Simulation summary

Crystal	Symmetry	Case	Method	Remark	Defect formation enthalpy ΔH<sub>f</sub> [eV]
In2Al2As3P	Fmm2	neutral P-on-Al antisite, 40-atom cell, from the pure elements	PET-OMAD-S (machine-learned potential)	-	2.4
HfNiSi	I-4m2	neutral missing silicon atom (V<sub>Si</sub>), -0.75% biaxial strain in the (001) plane of the ordered structure, 24-atom supercell, referenced to the pure elements	DFT (PBE)	-	4.2
ordered In<sub>0.5</sub>Ga<sub>0.5</sub>S	P-3m1	neutral indium self-interstitial (In<sub>i</sub>), +0.75% biaxial (0001) strain, 32-atom supercell, elemental reference states	PBE+D4	doubtful: it includes the strain energy of another functional's geometry	1.6
cubic ZnSe	-	neutral zinc antisite on the selenium site (Zn<sub>Se</sub>), in the zinc-rich limit, using a cell of 32 atoms	DFT (PBEsol)	-	3.3
Fe	I4/mmm	neutral boron interstitial defect (B<sub>i</sub>), supercell size: 32 atoms, reference: pure elements	DFT (PBE)	-	0.5
Fe<sub>3</sub>N	P6<sub>3</sub>22	neutral nitrogen self-interstitial (N<sub>i</sub>), in the iron-rich limit, using a cell of 24 atoms	MACE-MPA-0 (machine-learned potential)	-	0.3
ordered Ge<sub>0.3</sub>Si<sub>0.7</sub>	P1	neutral missing germanium atom (V<sub>Ge</sub>) (site 2 of 3), in the germanium-rich limit, using a cell of 30 atoms	rSCAN	doubtful: it includes the strain energy of another functional's geometry	3.8
vulcanite CuTe	Pmmn	neutral Cu vacancy, 32-atom cell, Te-rich	r²SCAN+D3(BJ)-ATM	doubtful: it includes the strain energy of another functional's geometry	0.2
Pt<sub>2</sub>Si<sub>3</sub>	P6<sub>3</sub>/mmc	neutral platinum antisite on the silicon site (Pt<sub>Si</sub>) (4-fold site), in the platinum-rich limit, using a cell of 30 atoms	DFT (PBE)	doubtful: it includes the strain energy of another functional's geometry	-0.3
ThZn<sub>4</sub>	I4/mmm	neutral missing zinc atom (V<sub>Zn</sub>) (5-fold site), (001) biaxial strain ε = -1.5%, 25-atom cell, Th-rich limit	DFT (PBEsol)	-	1.1
smithsonite (ZnCO3)	R-3c	neutral C interstitial, 40-atom cell, from the pure elements	LAK	doubtful: it includes the strain energy of another functional's geometry	5.3
Re	P6<sub>3</sub>/mmc	neutral rhenium self-interstitial (Re<sub>i</sub>), supercell size: 36 atoms, reference: pure elements	PET-MAD-S 1.6 (machine-learned potential)	-	7.9
TiNbAl6	C2/m	neutral Ti-on-Al antisite (next to 8 Al, 3 Nb and 1 Ti), 24-atom cell, from the pure elements	PET-MAD-S 1.6 (machine-learned potential)	-	0.9
alpha-GaGeTe	-	neutral tellurium antisite on the germanium site (Te<sub>Ge</sub>), supercell size: 24 atoms, reference: pure elements	PBE+D3(BJ)	-	1.4
BaCd2P2	P-3m1	neutral Ba vacancy, 30-atom cell, from the pure elements	DFT (PBEsol)	doubtful: it includes the strain energy of another functional's geometry	4.7
Ge2Si	P3m1	neutral Si vacancy (site 1 of 2), 24-atom cell, Ge-rich	DFT (PBE)	doubtful	2.2